Relaxed structures from a DFT study of Si on Hf's site near the interface of monoclinic HfO2(001) on amorphous SiO2

They can include metastable forms and reference structures, such as a clean host or a free molecule. Learned potentials proposed many of the starting structures, and made any amorphous part.

A periodic cell (Hf99O356Si79, charge -2), relaxed in HSE06:
534
Lattice="11.5873 11.5557 0 -11.3424 11.5557 0 0 0 26.6217" pbc="T T T"
O 0.523 4.082 0.05
O -0.963 1.828 0.106
O 2.869 8.648 0.089
O -3.529 8.832 0.107
O 7.934 8.835 0.103
O -8.006 11.329 0.093
O 3.453 11.327 0.093
O -0.844 13.383 0.114
O 0.642 15.639 0.061
O 2.995 20.205 0.093
O 1.169 6.737 0.195
O 1.3 18.291 0.212
O -5.171 15.714 0.317
O 6.285 15.717 0.315
O -1.838 5.301 0.514
O 0.582 9.308 0.517
O -8.562 13.859 0.509
O 2.897 13.857 0.517
O -1.724 16.855 0.513
O 0.705 20.862 0.516
O -3.886 11.815 0.622
O 7.575 11.814 0.624
Hf -5.776 11.41 0.698
Hf 5.683 11.409 0.699
O -6.016 7.027 0.761
O 5.44 7.026 0.759
Hf 3.532 6.786 0.955
Hf -1.472 9.017 0.982
Hf 3.664 18.345 0.957
Hf -1.35 20.569 0.98
Hf 0.785 2.233 1.226
Hf 0.904 13.787 1.237
Hf -3.705 4.489 1.262
Hf -3.578 16.039 1.271
Hf -2.222 12.345 1.423
Hf 9.243 12.345 1.414
Hf -6.607 14.753 1.402
Hf 4.854 14.758 1.406
Hf 0.124 5.59 1.584
Hf -9.057 10.102 1.562
Hf 2.402 10.103 1.56
Hf 0.247 17.143 1.595
O 3.62 4.901 1.746
Hf -4.647 7.993 1.69
Hf 6.814 7.987 1.684
O -10.146 11.872 1.776
O 1.313 11.872 1.78
O -3.024 14.238 1.83
O 8.437 14.241 1.813
O 3.737 16.464 1.756
O -5.604 9.737 1.895
O 5.854 9.73 1.885
O -0.845 7.352 2
O -0.721 18.905 2.003
O -1.339 10.689 2.4
O 10.125 10.688 2.397
O -5.87 13 2.365
O 5.591 13.004 2.363
O 0.902 3.782 2.529
O -3.724 6.168 2.47
O 1.029 15.332 2.548
O -3.604 17.722 2.469
O -8.179 8.356 2.568
O 3.283 8.361 2.563
O -0.643 1.744 2.738
O -2.851 8.67 2.724
O 8.614 8.665 2.717
O -0.523 13.299 2.746
O 1.684 6.277 2.794
O -7.605 10.961 2.784
O 3.859 10.967 2.776
O -5.039 15.565 2.836
O 6.425 15.572 2.83
O 1.795 17.827 2.821
O -1.141 5.119 3.225
O -7.798 14.41 3.219
O 3.674 14.419 3.232
O -1.025 16.667 3.225
O 1.251 9.745 3.277
O -3.201 12.11 3.292
O 8.268 12.115 3.283
O 1.372 21.295 3.27
O -5.576 7.585 3.497
O 5.885 7.582 3.491
Hf 2.615 4.621 3.69
Hf -1.974 6.973 3.721
Hf -11.127 11.56 3.662
Hf 0.332 11.558 3.671
Hf -4.195 13.845 3.714
Hf 7.269 13.847 3.699
Hf 2.742 16.18 3.706
Hf -1.853 18.526 3.723
Hf -6.625 9.355 3.761
Hf 4.833 9.35 3.751
Hf -7.371 12.613 4.041
Hf 4.089 12.611 4.039
Hf 1.766 7.93 4.137
Hf -2.803 10.3 4.122
Hf 8.667 10.298 4.106
Hf 1.893 19.49 4.142
Hf -0.612 3.354 4.162
Hf -5.148 5.691 4.194
Hf -0.485 14.907 4.173
Hf -5.027 17.242 4.193
O 6.655 10.034 4.448
O -9.404 12.342 4.402
O 2.055 12.36 4.4
O -2.616 3.043 4.505
O 4.32 5.384 4.471
O -4.813 10.032 4.472
O -2.483 14.58 4.524
O 4.444 16.955 4.476
O -0.243 7.566 4.558
O -0.114 19.113 4.563
O 10.549 10.557 5.045
O -5.477 12.873 5.047
O 5.985 12.879 5.033
O 1.299 3.642 5.066
O -3.243 5.935 5.125
O -0.923 10.56 5.051
O 1.431 15.201 5.1
O -3.121 17.49 5.12
O -7.819 8.259 5.161
O 3.64 8.257 5.153
O -0.309 1.467 5.335
O 4.381 10.73 5.338
O -0.191 13.027 5.346
O 2.061 6.074 5.376
O -2.513 8.388 5.375
O -7.085 10.729 5.354
O -4.728 15.338 5.394
O 6.726 15.341 5.388
O 2.194 17.637 5.412
O -2.382 19.944 5.368
O 1.36 8.955 5.925
O -3.188 11.299 5.937
O 8.282 11.302 5.916
O -7.746 13.606 5.888
O 3.718 13.601 5.902
O 1.487 20.528 5.92
O -0.976 4.367 5.96
O 5.954 6.593 6.044
O -0.841 15.934 5.961
O -5.506 6.592 6.057
Hf 1.598 1.742 6.287
Hf -5.187 10.966 6.324
Hf 6.283 10.963 6.292
Hf 1.711 13.298 6.295
Hf -2.985 4.056 6.36
Hf 3.918 6.347 6.375
Hf -0.618 8.618 6.357
Hf -2.858 15.593 6.375
Hf 4.052 17.922 6.387
Hf -0.488 20.174 6.353
Hf 10.029 11.97 6.721
Hf -6.029 14.312 6.745
Hf 5.437 14.314 6.725
Hf 0.773 5.068 6.783
Hf -3.76 7.351 6.819
Hf -8.355 9.664 6.761
Hf 3.102 9.657 6.753
Hf -1.454 11.985 6.75
Hf 0.899 16.621 6.798
Hf -3.644 18.893 6.803
O -9.326 11.45 7.049
O 2.132 11.45 7.014
O 4.366 4.538 7.139
O -4.753 9.124 7.108
O 6.732 9.129 7.083
O 9.083 13.783 7.12
O 4.48 16.091 7.132
O -0.183 6.841 7.219
O -2.375 13.789 7.171
O -0.023 18.41 7.233
O 1.62 3.36 7.636
O -0.59 10.275 7.649
O -0.468 21.827 7.648
O -5.126 12.598 7.689
O 6.319 12.601 7.651
O 1.777 14.909 7.71
O -2.897 5.646 7.785
O 4.01 7.942 7.762
O -7.461 7.962 7.766
O -2.759 17.198 7.767
O -6.681 10.526 7.942
O 4.791 10.518 7.918
O 0.101 1.274 7.952
O 2.412 5.909 7.968
O -2.113 8.191 8.037
O 0.227 12.847 7.954
O -4.315 15.161 8.003
O 7.139 15.176 7.993
O 2.573 17.475 8.039
O -1.983 19.741 8.033
O 2.047 9.343 8.499
O -2.523 11.635 8.548
O 8.94 11.63 8.51
O -7.06 13.991 8.513
O 4.413 13.999 8.54
O 2.132 20.851 8.51
O -0.181 16.26 8.614
O -0.285 4.707 8.668
O -4.792 7.041 8.688
O 6.681 7.036 8.663
Hf 5.69 8.82 8.931
Hf -10.354 11.114 8.909
Hf 1.094 11.111 8.876
Hf 8.023 13.424 8.9
Hf 3.305 4.225 9.004
Hf -5.795 8.821 8.959
Hf -3.473 13.422 8.976
Hf 3.444 15.766 8.977
Hf -1.206 6.513 9.1
Hf -1.113 18.057 9.077
Hf 4.822 12.149 9.283
Hf -6.662 12.184 9.328
Hf 0.168 2.858 9.36
Hf 2.514 7.518 9.44
Hf -2.07 9.82 9.387
Hf 9.389 9.83 9.36
Hf 0.266 14.446 9.392
Hf -4.355 5.209 9.452
Hf -4.224 16.737 9.457
Hf 2.616 19.115 9.468
O 2.824 11.852 9.64
O -4.072 9.549 9.732
O 7.401 9.539 9.728
O -8.632 11.797 9.687
O -1.865 2.436 9.847
O -6.186 16.395 9.846
O 5.214 16.461 9.846
O 0.536 7.214 9.857
O -1.71 13.982 9.882
O 0.649 18.648 9.926
O 2.038 3.039 10.11
O -0.191 10.164 10.203
O -0.083 21.662 10.21
O 6.71 12.406 10.256
O 2.138 14.746 10.304
O -2.48 5.343 10.425
O -7.038 7.735 10.379
O 4.524 7.842 10.401
O -4.815 12.431 10.354
O -2.35 16.933 10.404
O 0.46 0.951 10.548
O 3.019 5.768 10.469
O -6.331 10.234 10.527
O 5.154 10.287 10.505
O 7.426 14.845 10.537
O 0.59 12.559 10.567
O -4.001 14.85 10.575
O 2.955 17.158 10.637
O -1.767 7.891 10.73
O -1.653 19.476 10.729
O -7.101 13.302 11.03
O 2.161 8.76 11.09
O -2.469 10.931 11.15
O 8.973 10.952 11.136
O 4.429 13.183 11.061
O 2.225 20.382 11.116
O -0.102 15.424 11.253
O -0.247 3.491 11.42
Hf 4.716 5.996 11.531
O -4.753 6.113 11.488
Hf 2.437 12.77 11.527
O -4.601 17.703 11.454
Hf -2.296 3.558 11.61
Hf -4.393 10.456 11.626
Hf 7.063 10.458 11.601
Hf -9.046 12.911 11.555
Hf -2.168 15.137 11.607
Hf 4.827 17.5 11.613
Hf 0.241 19.805 11.707
Hf 0.198 8.193 11.768
Hf 10.764 11.526 11.848
Hf 6.224 13.748 11.795
Hf 3.878 9.448 11.876
Hf -7.626 9.528 11.924
Hf -0.688 11.505 11.851
Hf -5.39 13.756 11.989
Hf 1.651 16.147 12.023
Si 0.951 4.547 12.06
Hf -3.038 7.014 12.348
O 2.982 11.109 12.286
O -8.426 11.215 12.314
O -3.887 8.743 12.362
O 7.517 8.76 12.372
Hf -2.926 18.584 12.352
O 5.133 15.431 12.487
O -6.486 15.561 12.498
O 1.576 18.399 12.567
O -0.382 9.809 12.711
O -0.329 21.381 12.725
O 2.31 3.144 12.751
O 9.717 13.136 12.832
O -1.7 13.223 12.803
O 2.656 14.456 12.845
O -4.063 12.136 12.911
O 7.285 12.198 12.898
O -7.479 7.69 12.97
O 4.091 7.706 13.004
O -2.158 4.883 13.094
O -1.018 7.002 13.146
O 1.442 7.367 13.107
O -5.974 10.338 13.116
O 5.422 10.515 13.1
O -3.763 14.591 13.08
O 7.71 14.585 13.055
O -2.031 16.495 13.084
O -10.653 12.221 13.167
O 0.816 12.236 13.183
O -0.86 18.607 13.159
O 3.403 16.921 13.283
Si 3.544 3.893 13.482
O -6.421 12.947 13.54
Si 4.103 14.707 13.54
O 0.397 4.691 13.629
O 3.278 5.507 13.585
O 4.898 13.19 13.585
Si 2.836 18.419 13.575
Si -3.096 13.224 13.652
Si 8.335 13.217 13.666
O 0.569 16.312 13.652
Si 2.806 7.052 13.801
Si -0.928 5.542 13.93
Si -0.782 17.119 13.92
Si -6.233 11.505 14.233
Si 5.139 11.644 14.223
O -3.254 18.5 14.349
O 1.742 21.369 14.255
O -3.386 6.883 14.356
O 1.668 9.936 14.394
Si -10.599 11.287 14.468
Si 0.846 11.358 14.527
O -7.549 14.903 14.947
O -7.469 10.928 15.095
O -0.653 11.025 15.101
O 10.833 11.03 15.092
O 3.884 11.177 15.08
O 4 15.051 15.077
O 2.421 18.943 15.052
O 2.631 7.599 15.329
O -3.154 13.216 15.28
O 8.299 13.227 15.29
O -5.142 11.654 15.43
O 6.233 11.824 15.39
O -1.046 5.344 15.536
O -2.397 9.031 15.511
O 8.973 9.133 15.548
O -0.959 16.921 15.526
Si 1.736 20.337 15.518
Si -3.201 7.628 15.748
Si 1.731 8.914 15.658
O -9.752 11.945 15.7
Si -3.1 19.235 15.748
O 1.617 12.113 15.767
O 0.188 20.182 15.932
O 0.181 8.675 16.042
Si -1.055 9.743 16.019
Si -0.97 21.326 16.006
Si -4.477 12.886 16.208
Si 6.984 12.953 16.244
Si -8.512 11.068 16.286
Si 2.9 11.29 16.335
O -4.642 7.885 16.416
O 6.784 7.878 16.394
O -5.428 14.211 16.36
Si -6.826 15.042 16.368
O 6.118 14.324 16.454
Si 4.742 15.198 16.486
O 4.661 5.079 16.654
O -9.027 9.562 16.681
O 4.914 16.788 16.707
O 2.472 9.795 16.818
O -2.426 6.848 16.978
O -2.299 18.468 16.966
Si -1.199 5.812 17.069
Si -1.092 17.403 17.054
O -7.875 14.455 17.442
O -1.288 10.274 17.513
O 10.25 10.29 17.517
O 0.287 18.098 17.542
O 0.172 6.514 17.56
O 4.584 7.642 17.609
O -7.911 11.809 17.581
O 3.603 12.063 17.554
O 3.696 14.685 17.597
O -6.844 7.748 17.659
O 7.291 12.329 17.702
O -4.148 12.37 17.714
Si 4.202 6.078 17.848
Si -5.322 8.327 17.789
Si 6.07 8.294 17.759
O -5.073 9.902 17.914
O 6.267 9.885 17.886
Si 4.346 17.746 17.891
O 2.767 17.605 18.109
O -1.438 4.652 18.223
O 2.637 5.961 18.166
O -1.335 16.25 18.213
Si -8.277 13.193 18.341
Si 3.244 13.382 18.415
O 1.493 1.635 18.688
Si -4.407 11.121 18.733
Si 6.999 11.07 18.706
O 1.668 13.373 18.729
Si 1.33 17.923 18.75
Si 1.209 6.354 18.776
O 5.052 5.565 19.125
Si -1.387 10.611 19.067
Si 10.043 10.573 19.074
O -4.769 7.668 19.182
O 6.648 7.666 19.151
O 5.118 17.209 19.205
O 8.441 10.671 19.351
O -2.968 10.775 19.417
O -0.534 11.945 19.363
O 10.823 11.928 19.458
O 1.313 7.724 19.609
O 1.416 19.264 19.627
Si -0.746 4.367 19.69
O 0.65 5.187 19.744
O -7.374 13.286 19.665
O 4.13 13.364 19.748
Si -0.631 15.943 19.671
O 0.792 16.72 19.689
Si 0.377 1.441 19.844
Si 0.527 13.054 19.834
O -0.706 9.426 19.944
O -5.511 11.398 19.878
O 5.93 11.399 19.869
O -0.617 20.943 19.948
O -0.422 2.825 19.989
Si -5.314 6.409 20.03
Si 6.135 6.384 19.986
O -0.344 14.394 19.993
O -4.092 5.412 20.317
O -3.957 16.993 20.304
Si 0.737 8.926 20.491
O -9.656 10.11 20.454
O 1.84 10.123 20.454
Si 0.832 20.466 20.502
Si -6.532 12.354 20.67
Si 4.951 12.364 20.703
O -1.674 4.841 20.931
O -1.541 16.433 20.922
O -10.176 12.536 21.203
O 1.301 12.558 21.19
O 5.395 6.782 21.384
O -6.015 6.797 21.45
O -7.673 11.551 21.536
O -5.523 13.283 21.511
Si -3.012 16.577 21.541
Si -3.139 5.005 21.553
Si -9.272 11.226 21.579
Si 2.198 11.245 21.579
O 3.798 11.568 21.553
O 5.991 13.249 21.552
O 0.567 8.48 22.044
O -6.131 15.745 21.981
O 5.349 15.733 21.993
O -3.599 15.165 22.147
O 0.671 20.023 22.055
O 7.878 15.151 22.174
Si -5.098 14.562 22.372
Si 6.381 14.551 22.398
Si 5.012 5.703 22.525
Si 5.153 17.245 22.552
O -3.176 6.206 22.663
O -3.048 17.774 22.655
O -9.743 10.593 23.017
O 1.712 10.617 23.013
O 3.531 5.829 23.095
O 3.664 17.372 23.1
Si 0.746 9.338 23.402
Si 0.869 20.881 23.411
O -5.461 5.847 23.831
O -5.346 17.436 23.792
O -0.694 9.817 23.929
O -5.279 14.035 23.9
O 6.188 14.039 23.928
O -0.566 21.368 23.944
Si -4.07 6.62 23.97
Si -3.947 18.189 23.957
O -4.354 8.178 24.245
O 7.116 8.191 24.237
O -1.209 12.252 24.338
O 10.263 12.251 24.334
O -0.226 2.979 24.418
O 1.712 4.667 24.362
O -0.103 14.533 24.427
O 1.83 16.23 24.372
O -3.185 10.408 24.495
O 8.283 10.417 24.496
Si 3.218 5.179 24.556
O 1.331 8.423 24.595
O -7.806 12.995 24.591
O 3.655 12.996 24.598
Si 3.338 16.735 24.565
O 1.454 19.961 24.601
O -0.751 5.496 24.754
Si -1.658 10.76 24.8
Si 9.811 10.762 24.804
O -0.633 17.048 24.758
Si -6.529 13.994 24.904
Si 4.929 13.995 24.919
O -7.189 15.456 24.916
O 4.265 15.454 24.934
Si 0.333 4.354 25.066
Si 0.452 15.909 25.075
Si -0.364 1.607 25.212
Si -0.246 13.16 25.219
O -3.311 6.033 25.274
Si -4.192 9.415 25.3
Si 7.273 9.424 25.298
O -3.194 17.594 25.262
O 3.443 6.224 25.704
O -5.518 10.203 25.721
O 5.946 10.21 25.716
O -10.205 12.626 25.668
O 1.255 12.622 25.673
O 3.568 17.787 25.706
Si -1.779 6.215 25.768
Si -1.665 17.768 25.767
O -1.323 7.72 26.003
Si -8.571 12.654 25.984
Si 2.888 12.654 25.989
O -1.203 19.27 26.006
Si 1.372 8.221 26.194
Si 1.498 19.772 26.201
O -1.49 10.751 26.413
O 9.974 10.755 26.417
O -6.129 13.395 26.373
O 5.328 13.394 26.385
